Formula & Space group & System & Theory & Remark & Result & experiment \\
\hline
In2PbFeCl6 & R-3 & -2.4% uniaxial strain along [11-20] & GGA-PBEsol & - & V/N 26.9 Å3/atom & - \\
TiReS$_4$ (titanium rhenium sulfide) & P$\bar{3}$m1 & under 2 GPa pressure & HSE & - & largest local spin magnetic moment μ$_{spin}$ 0.832 Bohr magnetons & - \\
Xe & P6$_3$/mmc & - & PET-MAD-S 1.6+D3(BJ) (machine-learned potential) & - & V/N 58.4 Å3/atom & - \\
intermetallic MgRh$_6$Ni & C2/m & - & LDA (VWN) & - & largest local spin magnetic moment μ$_{spin}$ 0.000 Bohr magnetons & - \\
HfZr$_3$Mo$_2$Si$_4$ (hafnium zirconium molybdenum silicide) & Cm & - & optPBE-vdW & - & density of states N(E) averaged over approximately E$_F$ ± 0.4 eV 0.407 states/eV per atom & - \\
Sn$_2$PtS$_6$ (tin platinum sulfide) & C2/m & under 6 GPa pressure & rVV10 & - & V/N 20.2 Å3/atom & - \\
intermetallic Ni$_2$AuIn & Fm$\bar{3}$m & - & PET-OMat-S (machine-learned potential) & - & V/N 14.8 Å3/atom & - \\
Al2 In2 P3 Sb1 & Cm & - & PBEsol+D3 & - & calculated minimum direct band gap 0.439 eV & - \\
intermetallic PtAg$_2$Au$_2$ & Cm & - & HSE & - & V/N 17.0 Å3/atom & - \\
CsHgAlF$_6$ (cesium mercury aluminum fluoride) & P312 & - & OFR2 & - & electron band mass 0.81 mₑ & - \\
ScZr4TiSn4 & P4/m & - & r²SCAN & - & density of states N(E) averaged over approximately E$_F$ ± 0.2 eV 0.886 states/eV per atom; polycrystalline shear modulus in the Voigt-Reuss-Hill approximation 60.93 GPa; polycrystalline Young's modulus (Hill) 153.3 GPa; elastic constant C$_{11}$ 178.7 GPa; elastic constant C$_{12}$ 70.42 GPa; elastic constant C$_{13}$ 75.77 GPa & - \\
Cs2CuBrCl6 & I4/mmm & - & PET-OMAD-S (machine-learned potential) & - & bulk modulus K 15 GPa & - \\
ZnTl$_2$CdF$_6$ (zinc thallium cadmium fluoride) & P4/mmm & under 3 GPa pressure & mBEEF & - & V/N 15.7 Å3/atom & - \\
intermetallic RhNiCu$_2$Al$_4$ & Imma & - & r²SCAN & - & enthalpy of formation -0.59 eV atom⁻¹ & - \\
intermetallic Cu$_6$InSn & P$\bar{6}$m2 & - & PET-OMat-S (machine-learned potential) & - & V/N 14.4 Å3/atom & - \\
ZnSe (zinc selenide) & R$\bar{3}$m & - & HSE06+D3(BJ) & doubtful: it includes the strain energy of another functional's geometry & enthalpy of formation -0.65 eV atom⁻¹ & ZnSe (F-43m): formation enthalpy -170.3 kJ/mol \\
Ti$_6$Y$_2$N (titanium yttrium nitride) & P$\bar{3}$m1 & - & r²SCAN & doubtful: the average over energy may be far from the value at the Fermi level itself, and can even change the other way & density of states N(E) averaged over approximately E$_F$ ± 0.2 eV 1.019 states/eV per atom & - \\
Cs2AgAuS2 & Pmma & - & MS1 & doubtful: it includes the strain energy of another functional's geometry & E − E(P$\bar{6}$m2 order, 0% unlike pairs) 5.102 meV per atom & - \\
Al1 F1 N1 & C2/m & - & sX-LDA & - & calculated VBM–CBM gap 0.35 eV & - \\
Nb5Mn & P4/mmm & +1% uniaxial strain along [100] & DFT-LDA & - & density of states N(E) averaged over approximately E$_F$ ± 0.2 eV 0.969 states/eV per atom & - \\
Cd1 F4 H2 & C2/m & under 2.5 GPa pressure & DFT-LDA & - & electron band mass 0.46 mₑ & - \\
ordered Hf$_{0.75}$Zr$_{0.25}$O$_2$ & I$\bar{4}$2m & under biaxial strain of +2% in the (001) plane & r²SCAN & - & total energy per atom referenced to zero strain 16.18 meV per atom; mean biaxial stress (tension positive) 11.30 GPa & - \\
CsNbS$_2$ (cesium niobium sulfide) & P$\bar{6}$m2 & - & HSE & - & enthalpy of formation -1.21 eV atom⁻¹ & - \\
Ge4SSeTe2 & R3m & R3m order with 30% unlike pairs & PET-MAD-S 1.6 (machine-learned potential) & - & polycrystalline shear modulus in the Voigt-Reuss-Hill approximation 22.09 GPa; polycrystalline Young's modulus (Hill) 53.43 GPa; elastic constant C$_{11}$ 83.96 GPa; elastic constant C$_{12}$ 22.89 GPa; elastic constant C$_{13}$ 21.68 GPa; elastic constant C$_{33}$ 25.52 GPa & - \\